First-principles data

## In2S5Zn2 in P-3m1, trigonal
DFT-LDA results
formation energy per atom: -0.63 eV atom⁻¹

## Fe7CoPtNi5 in P4mm
DFT (PBEsol) results
formation energy per atom: -0.03 eV atom⁻¹

## Ge2MoSi2W in Cm, monoclinic
r2SCAN meta-GGA results
formation energy per atom: -0.16 eV atom⁻¹

## O8TaV3 in Cmmm, orthorhombic
DFT (PBEsol) results
formation energy per atom: -2.59 eV atom⁻¹

## Ga3NPAs in P3m1
DFT (PBE) results
formation energy per atom: -0.16 eV atom⁻¹

## marcasite iron disulphide in Pnnm, orthorhombic
DFT (PBEsol) results
formation energy per atom: -0.73 eV atom⁻¹
experiment: formation enthalpy -169.4 kJ/mol (marcasite, 298 K)

## Ge8SSe7 in Pm
rev-vdW-DF2 results
formation energy per atom: -0.27 eV atom⁻¹

## InSn3 in Fm-3m, cubic
MACE-MPA-0 (machine-learned potential) results
formation energy per atom: 0.05 eV atom⁻¹

## HfMg2O6Ti in I4/m, tetragonal
DFT (PBEsol) results
formation energy per atom: -2.90 eV atom⁻¹

## Sr2ZrPbO6 in P4/mmm
DFT (PBE) results
formation energy per atom: -2.40 eV atom⁻¹

## PbSiO4 in Cmmm
DFT (PBE) results
formation energy per atom: -1.46 eV atom⁻¹

## HfN2W in P-6m2, hexagonal
DFT (PBE) results
formation energy per atom: -0.87 eV atom⁻¹

## Hf2TiCrN4 in P2/m
MACE-MPA-0 (machine-learned potential) results
formation energy per atom: -1.42 eV atom⁻¹

## In2Ga2SeTe3 in Fmm2
r²SCAN+rVV10 results
remark: doubtful: it includes the strain energy of another functional's geometry
formation energy per atom: -0.28 eV atom⁻¹

## Fe2O6PbSn in R3, rhombohedral
TPSS results
remark: doubtful: it includes the strain energy of another functional's geometry
formation energy per atom: -1.30 eV atom⁻¹

## BiIn2Pt8 in P4/mmm, tetragonal
PET-OMAD-S (machine-learned potential) results
formation energy per atom: -0.26 eV atom⁻¹

## Pb3Se2Te in C2/c
DFT (PBEsol) results
formation energy per atom: -0.46 eV atom⁻¹

## CHfNTa in R3m, rhombohedral
DFT-LDA results
formation energy per atom: -1.37 eV atom⁻¹

## CdPbO2 in P4mm
DFT-LDA results
remark: doubtful: it includes the strain energy of another functional's geometry
formation energy per atom: -1.07 eV atom⁻¹

## RbIF2 in R-3m
DFT (PBEsol) results
formation energy per atom: -1.88 eV atom⁻¹

## Bi2MnS4 in R-3m, rhombohedral
TPSS results
remark: doubtful: it includes the strain energy of another functional's geometry
formation energy per atom: -0.42 eV atom⁻¹

## tin ditelluride in I-42d, tetragonal
revPBE results
remark: doubtful: it includes the strain energy of another functional's geometry
formation energy per atom: -0.07 eV atom⁻¹

## ScB7N8 in Cmm2
SevenNet-0 (machine-learned potential) results
remark: doubtful: it includes the strain energy of another functional's geometry
formation energy per atom: -1.01 eV atom⁻¹

## stannite Cu2ZnSiTe4 in I-42m
DFT (PBEsol) results
formation energy per atom: -0.14 eV atom⁻¹